SCAN+rVV10 run on magnesium scandium tin silicide (MgSc2SnSi) [Pmc2_1] (remark: doubtful: it includes the strain energy of another functional's geometry) finished: ΔH_mix relative to MgSc2Sn2 (P4/mbm) and MgSc2Si2 (P4/mbm) = 34.61 meV atom⁻¹